r²SCANh gives the point defect Cl_Se (site 1 of 2) in BaLi2SiSSe3 [Cm, No. 8] (1 in 12) a calculated widest gap near the Fermi level of 1.678 eV, a calculated gap between filled and empty levels of 1.678 eV, a net spin moment of the cell of 1 μB and a largest spin moment on one atom of 0.275 μB.